Simulation summary

We ran r2SCAN on Ba₇O₂₁Ta₄Ti₂ (space group R3̄m) (remark: without LO-TO splitting) and found that its ω_max(Γ) is 863 1/cm. When CoGeNa₂O₄ (space group Pmn2₁) (600 K) is calculated with r²SCAN+U, the frequency ω at which the normalized cumulative κL reaches 50% is 60 1/cm and the frequency ω at which the normalized cumulative κL reaches 90% is 167 1/cm. When electrons in Lu3BC3 (space group Cmcm) is calculated with HSE06 + SOC, the maximum S²σ/τ at room temperature is 2.0 ×10¹⁰ W/(m K² s), the maximum S²σ/τ at 600 K is 3.8 ×10¹⁰ W/(m K² s) and the maximum S²σ/τ at 900 K is 6.4 ×10¹⁰ W/(m K² s). We ran r²SCAN+rVV10 on GaCl₂ (gallium dichloride) (space group Pnna) and found that its mean on-site interatomic force constant (IFC) for Ga is 124 N/m and its mean on-site interatomic force constant (IFC) for Cl is 82 N/m. When Hg4Te3Se (space group Pmn21) is calculated with HSE06 + SOC, the undoped c-axis Seebeck coefficient at room temperature is -93 μV/K, the undoped c-axis Seebeck coefficient at 600 K is -96 μV/K and the undoped c-axis Seebeck coefficient at 900 K is -88 μV/K. We ran r²SCAN+rVV10 on AlTe (space group C2/m) (at 300 K) and found that its lattice thermal conductivity is 5.8 W m-1 K-1, its isotopically pure κph is 6.1 W m-1 K-1, its κ_lat (grain size 100 nm) is 3.4 W m-1 K-1, its phonon thermal diffusivity Dph is 4.8 mm²/s, its isochoric heat capacity per unit volume is 1.21 MJ/(m³ K) and its heat-capacity-weighted relative anharmonic linewidth (% of phonon frequency) is 0.64. We ran r²SCAN + SOC on holes in BaAl2Te4 (space group Cccm) and found that its maximum S²σ/τ at room temperature is 8.2 ×10¹⁰ W/(m K² s), its maximum S²σ/τ at 600 K is 21 ×10¹⁰ W/(m K² s) and its maximum S²σ/τ at 900 K is 30 ×10¹⁰ W/(m K² s). We ran r²SCAN + SOC on electrons in Y4Te3S4 (space group C2/m) and found that its absolute Seebeck coefficient S(T = 900 K) at doping level N = 1e+18 cm⁻³ is -712 μV/K, its absolute Seebeck coefficient S(T = 900 K) at doping level N = 1e+19 cm⁻³ is -513 μV/K, its absolute Seebeck coefficient S(T = 900 K) at doping level N = 1e+20 cm⁻³ is -315 μV/K and its absolute Seebeck coefficient S(T = 900 K) at doping level N = 1e+21 cm⁻³ is -112 μV/K. When Ba4PdTaO8 (space group Cmmm) is calculated with r²SCAN and HSE06, the frequency of the most intense IR-active phonon is 534 1/cm, the maximum IR mode intensity is 2025 km/mol, the infrared intensity sum is 14033 km/mol and the highest LO frequency of the IR-active modes is 661 1/cm. When BaZnO₂ (barium zincate) (space group Pnma) (300 K) is calculated with r2SCAN, the lattice thermal conductivity along the a axis within a single 100 nm grain is 2.3 W m-1 K-1, the lattice thermal conductivity along the b axis within a single 100 nm grain is 4.0 W m-1 K-1 and the κL along c in a single 100 nm grain is 2.2 W m-1 K-1. We ran r2SCAN on Fe₃O₃Se₂Sr₂ (space group Pbam) (600 K) and found that its frequency ω at which the normalized cumulative κL reaches 50% is 59 1/cm and its frequency ω at which the normalized cumulative κL reaches 90% is 230 1/cm. We ran r2SCAN on K₄P₂S₆·4H₂O (space group P2₁/c) and found that its constant-volume specific heat (Cv, 298 K) is 0.854 kJ/(kg K). We ran r²SCAN and HSE06 on pyrochlore Dy₂O₇Tc₂ and found that its frequency of the most intense IR-active phonon is 383 1/cm, its maximum IR mode intensity is 5838 km/mol, its infrared intensity sum is 12779 km/mol and its highest LO frequency of the IR-active modes is 719 1/cm. We ran HSE06 on In₄MnS₈Zn (space group Cm) and found that its high-frequency relative permittivity is 5.66, its refr. index is 2.38, its Δn is 0.059, its reflectivity below the band gap is 0.167 and its optical polarizability is 47.0 Å³ per formula unit. We ran r2SCAN on LaPPd (space group P6₃/mmc) and found that its shortest Pd–P bond length is 2.47 angstrom and its shortest La–Pd bond length is 3.18 angstrom. When Hg3TeS2 (space group Cc) is calculated with r²SCAN + SOC (remark: The undoped crystal's own electrons and holes change the coefficient by 10 μV/K or more up to 10¹⁹ per cm³ at 300 K, up to 10²⁰ at 600 K and up to 10²⁰ at 900 K, and the second set's often at heavier doping and lower temperature too. Those values, of which some even have their sign reversed, hang on the gap, and on giving electrons and holes the same relaxation time. r2SCAN usually makes a gap too narrow), the intrinsic Seebeck coefficient along the direction of highest electrical conductivity at room temperature is -41 μV/K, the intrinsic Seebeck coefficient along the direction of highest electrical conductivity at 600 K is -35 μV/K, the intrinsic Seebeck coefficient along the direction of highest electrical conductivity at 900 K is -31 μV/K, the thermopower S at room temperature (undoped, direction of second-highest electrical conductivity) is -90 μV/K, the thermopower S at 600 K (undoped, direction of second-highest electrical conductivity) is -70 μV/K and the thermopower S at 900 K (undoped, direction of second-highest electrical conductivity) is -60 μV/K. When ordered Mg₀.₂₅Cd₀.₇₅O (space group Cmmm) is calculated with r2SCAN, the centroid of the Mg-projected phonon DOS is 257 1/cm, the centroid of the Cd-projected phonon DOS is 137 1/cm and the centroid of the O-projected phonon DOS is 344 1/cm. We ran r²SCAN+rVV10 on Cu2ZnGeTe4 (space group I-42m) and found that its phonon free energy Fph(50 K) is 23 meV atom⁻¹, its phonon free energy Fph(100 K) is 17 meV atom⁻¹, its phonon free energy Fph(200 K) is -8 meV atom⁻¹, its phonon free energy Fph(298 K) is -44 meV atom⁻¹, its phonon free energy Fph(600 K) is -199 meV atom⁻¹ and its phonon free energy Fph(1000 K) is -465 meV atom⁻¹. When CsAuTe (space group Pmma) is calculated with r²SCAN+rVV10, the 1D u_rms(Cs) at 0 K is 0.052 angstrom, the 1D u_rms(Au) at 0 K is 0.044 angstrom and the 1D u_rms(Te) at 0 K is 0.046 angstrom. We ran r²SCAN and r²SCAN+rVV10 on ordered AgInTe₀.₅S₁.₅ (space group C2) (remark: signs depend on the cell's orientation) and found that its electronic contribution to the Pockels coefficient r43 is -2.55 pm/V, its electronic contribution to the Pockels coefficient r32 is -2.47 pm/V, its electronic contribution to the Pockels coefficient r41 is -1.69 pm/V, its electronic contribution to the Pockels coefficient r63 is -1.70 pm/V, its electronic contribution to the Pockels coefficient r52 is -1.66 pm/V and its electronic contribution to the Pockels coefficient r12 is -0.23 pm/V. When Ba3MnUS6 (space group R-3c) is calculated with r²SCAN+rVV10, the 298 K rms displacement ⟨u_c²⟩^(1/2) of barium atoms is 0.096 angstrom, the 298 K rms displacement ⟨u_⊥c²⟩^(1/2) of barium atoms is 0.095 angstrom, the 298 K rms displacement ⟨u_c²⟩^(1/2) of manganese atoms is 0.089 angstrom, the 298 K rms displacement ⟨u_⊥c²⟩^(1/2) of manganese atoms is 0.109 angstrom, the 298 K rms displacement ⟨u_c²⟩^(1/2) of uranium atoms is 0.072 angstrom and the 298 K rms displacement ⟨u_⊥c²⟩^(1/2) of uranium atoms is 0.083 angstrom. We ran r²SCAN and HSE06 on Na₃Cu(NO₃)(P₂O₇)·3H₂O (space group P2₁/m) and found that its high-frequency relative permittivity is 2.29, its ionic permittivity is 3.44, its refr. index is 1.51, its Δn is 0.059, its reflectivity below the band gap is 0.042 and its optical polarizability is 20.1 Å³ per formula unit. When hole carriers in InVO₄ (indium vanadate) (space group I4₁/amd) is calculated with HSE06 + SOC, the maximum S²σ/τ at room temperature is 9.1 ×10¹⁰ W/(m K² s), the maximum S²σ/τ at 600 K is 24 ×10¹⁰ W/(m K² s) and the maximum S²σ/τ at 900 K is 36 ×10¹⁰ W/(m K² s). We ran r2SCAN on the Pt 4f core level of Pt₂Si (diplatinum silicide) (space group P6̄2m) (reference: platinum, in space group 225) and found that its BE relative to EF is 72.04 eV, its chemical shift of the core level is 0.97 eV, its initial-state contribution to the binding energy shift is 0.25 eV and its core-level shift due to final-state effects is 0.72 eV.